{"compound": "clean, unfunctionalized surface of amorphous HfO2", "system": "reaction [C4H9S]* + Hf(NMe2)4 → NMe2* + [C4H9S]Hf(NMe2)3 (Hf(NMe2)4 = tetrakis(dimethylamido)hafnium) at a full inhibitor layer of butanethiol (bound by BuSH → C4H9S* + H*; 0.8 per nm²), 1.19 nm² periodic slab model", "method": "r2SCAN+rVV10", "remark": "not checked against measurements; one patch of a glass that a learned potential made", "energy of the separated products relative to the separated reactants [eV]": 0.17}